| Compound | Space group | Functional | Result |
|---|---|---|---|
| rhombohedral caesium germanium bromide | R3m | r2SCAN+rVV10 | hydrostatic piezoelectric coefficient dh 36.7 pC/N; minimum principal strain per unit electric field along the polar axis 3.4 pC/N; maximum shear piezoelectric coefficient 29.7 pC/N; k²_max (thickness-shear mode) 8.2 % |
| BeTiO₃ (beryllium titanate) | Amm2 | r2SCAN | hydrostatic piezoelectric coefficient dh 1.7 pC/N; minimum principal strain per unit electric field along the polar axis -0.7 pC/N; maximum shear piezoelectric coefficient 9.2 pC/N; k²_max (thickness-shear mode) 3.1 % |
| BaGa₂O₃S | Imm2 | r2SCAN | hydrostatic piezoelectric coefficient dh 0.9 pC/N; minimum principal strain per unit electric field along the polar axis -3.2 pC/N; maximum shear piezoelectric coefficient 5.1 pC/N; k²_max (thickness-shear mode) 1.3 % |
| LiH₂PO₄ (monolithium phosphate) | Pna2₁ | r2SCAN | hydrostatic piezoelectric coefficient dh 5.0 pC/N; minimum principal strain per unit electric field along the polar axis 0.5 pC/N; maximum shear piezoelectric coefficient 7.6 pC/N; k²_max (thickness-shear mode) 3.3 % |
| CsNbWO6 | Ima2 | r2SCAN | hydrostatic piezoelectric coefficient dh 5.6 pC/N; minimum principal strain per unit electric field along the polar axis -28.9 pC/N; maximum shear piezoelectric coefficient 111.6 pC/N; k²_max (thickness-shear mode) 37.1 % |
| Mg2SeS | P-4m2 | r2SCAN | hydrostatic piezoelectric coefficient dh 0.0 pC/N; maximum shear piezoelectric coefficient 9.1 pC/N; k²_max (thickness-shear mode) 4.0 % |
| CsI₂O₅F | Cm | r2SCAN+rVV10 | hydrostatic piezoelectric coefficient dh 28.6 pC/N; maximum shear piezoelectric coefficient 77.8 pC/N; k²_max (thickness-shear mode) 45.6 % |
| Li₂BeCl₄ | I4̄2m | r2SCAN | hydrostatic piezoelectric coefficient dh 0.0 pC/N; maximum shear piezoelectric coefficient 18.9 pC/N; k²_max (thickness-shear mode) 4.4 % |
| LiBaRhF₆ | P312 | r2SCAN | hydrostatic piezoelectric coefficient dh 0.0 pC/N; maximum shear piezoelectric coefficient 7.2 pC/N; k²_max (thickness-shear mode) 0.7 % |
| K₂PbO₃ (potassium metaplumbate) | Cmc2₁ | r2SCAN | hydrostatic piezoelectric coefficient dh 1.9 pC/N; minimum principal strain per unit electric field along the polar axis -11.1 pC/N; maximum shear piezoelectric coefficient 29.3 pC/N; k²_max (thickness-shear mode) 12.5 % |
| Na₃NbO₄ (trisodium niobate) | Pmn2₁ | r2SCAN | hydrostatic piezoelectric coefficient dh 15.7 pC/N; minimum principal strain per unit electric field along the polar axis -18.2 pC/N; maximum shear piezoelectric coefficient 54.2 pC/N; k²_max (thickness-shear mode) 36.7 % |
| Li2TiO3 | Cmc21 | r2SCAN | hydrostatic piezoelectric coefficient dh 2.8 pC/N; minimum principal strain per unit electric field along the polar axis -8.6 pC/N; maximum shear piezoelectric coefficient 19.9 pC/N; k²_max (thickness-shear mode) 14.2 % |
| TiGeO4 | I-4m2 | r2SCAN | hydrostatic piezoelectric coefficient dh 0.0 pC/N; maximum shear piezoelectric coefficient 5.5 pC/N; k²_max (thickness-shear mode) 1.4 % |
| BaTaNbO₆ | Pmc2₁ | r2SCAN | hydrostatic piezoelectric coefficient dh 18.3 pC/N; maximum shear piezoelectric coefficient 62.9 pC/N; k²_max (thickness-shear mode) 22.4 % |
| Sr₃CaSi₂S₈ | P1 | r2SCAN | hydrostatic piezoelectric coefficient dh 14.2 pC/N; maximum shear piezoelectric coefficient 26.1 pC/N; k²_max (thickness-shear mode) 9.2 % |
| Li₇TaO₆ | R3 | r2SCAN | hydrostatic piezoelectric coefficient dh 1.0 pC/N; minimum principal strain per unit electric field along the polar axis 0.0 pC/N; maximum shear piezoelectric coefficient 12.3 pC/N; k²_max (thickness-shear mode) 6.8 % |
| Na₂TlAgF₆ | R3 | r2SCAN | hydrostatic piezoelectric coefficient dh 8.0 pC/N; minimum principal strain per unit electric field along the polar axis 0.4 pC/N; maximum shear piezoelectric coefficient 7.2 pC/N; k²_max (thickness-shear mode) 1.0 % |
| YAc₂ScO₆ | R3 | r2SCAN | hydrostatic piezoelectric coefficient dh 30.1 pC/N; minimum principal strain per unit electric field along the polar axis -6.1 pC/N; maximum shear piezoelectric coefficient 36.2 pC/N; k²_max (thickness-shear mode) 14.2 % |
| CuSc₃SiS₇ | P6₃ | r2SCAN | hydrostatic piezoelectric coefficient dh 5.8 pC/N; minimum principal strain per unit electric field along the polar axis -5.1 pC/N; maximum shear piezoelectric coefficient 19.4 pC/N; k²_max (thickness-shear mode) 4.0 % |
| SrLaAlO₄ (LSAO) | I4mm | r2SCAN | hydrostatic piezoelectric coefficient dh 2.3 pC/N; minimum principal strain per unit electric field along the polar axis -3.3 pC/N; maximum shear piezoelectric coefficient 10.1 pC/N; k²_max (thickness-shear mode) 4.1 % |
| Li₂CdTiO₄ | I4̄2m | r2SCAN | hydrostatic piezoelectric coefficient dh 0.0 pC/N; maximum shear piezoelectric coefficient 22.2 pC/N; k²_max (thickness-shear mode) 11.5 % |